First-principles data

Formula; System; Functional; Remark; Result
bare Co(0001) surface; "band of the C-C stretch of CH3 bonded to C (mixed with the rock of CH3 bonded to C; skeletal bend at S bonded to C and three Co; one mode per cell) at the reacting site after the step EtSH → SEt* + H* (EtSH dissociates at a bond to H), 0.8 nm² surface cell"; r2SCAN+rVV10; "not checked against measurements; the product may have lower forms"; infrared intensity per cell for polarization perpendicular to the surface 0.7 km/mol
Si-I; sulfur–carbon defect pair (S(Si)–C(i)), charge +1, spin 1/2, about Cs symmetry, nucleus: Si with 1 C at 1.89 Å and 3 Si at 2.34 to 2.43 Å, 1.89 Å from the atom with the most spin; HSE06; the isotropic part lacks core polarization; "isotropic HFCC of ²⁹Si 33.4 MHz; silicon-29 dipolar hyperfine coupling constant (A∥ − A_iso)/2 0.99 MHz"